Simulation summary

1. the reactant complex of the gas-phase protolysis AlFI2 + HI → AlI3 + HF, singlet: ωB97X-D3(BJ) r_H–F (bond formed during the reaction) 3.68 Å, Mayer bond order (MBO) of the H–F bond created during the reaction 0.00
2. amorphous Al2O3 on single-layer WSe2, O atom (bonded to 1 H at 0.96 Å and 1 Al at 1.76 Å with an angle of 111°; 2.9 Å from the defect's centre; 0.9 Å into the amorphous Al2O3 from the interface) at an O dangling bond (backed by one Al) (charge -1; 1.7 Å into the amorphous Al2O3 from the interface) in a stack: HSE06 ΔSCF on HSE06+D3(BJ) geometries (remark: atoms' shifts narrowly missed their lab check; one small model of the interface; includes a wider rearrangement of the stack; a bond of the stack has broken; the defect has rebonded away from its first site) core-level shift (CLS) of O 1s from its mean binding energy inside the pristine (defect-free) amorphous Al2O3 -1.46 eV
3. amorphous GaZnO_x (Ga/Zn = 2/1), Ga atom (bonded to 4 O; to 5 O without the defect; 2.47 Å from the defect) at an O vacancy holding one H (charge +1; as H on metal; the missing O was bonded to 2 Ga and 1 Zn; nearest metals Ga at 2.1 Å, Zn at 2.4 Å, Ga at 2.5 Å, Ga at 2.6 Å and Zn at 3.2 Å): HSE06 on r²SCAN geometries (remark: such values missed their lab check; a learned potential made the glass) C_Q (e²qQ/h) of ⁷¹Ga 15.5 MHz
4. Al3Ti (titanium trialuminide) [I4/mmm, tetragonal], substrate-free layer, 2.97 nm thick, parallel to the (112) plane, D0₂₂ structure, 13 atomic layers, 300 K, current along [11-1]: r2SCAN (remark: not checked against measurements; magnetic here, unlike the bulk, perhaps spuriously; functionals differ widely on its moments) ballistic conductance per unit width G/W 13.5 G₀/nm, ballistic electrical conductance divided by cross-section area 0.352 ×10¹⁵ S/m², per-area ballistic conductance ratio (G/A)/(G/A)_bulk 0.683, bulk-normalized conductivity (CRTA, same τ as bulk) 0.460, percentage of ballistic conductance carried by majority-spin electrons 50 %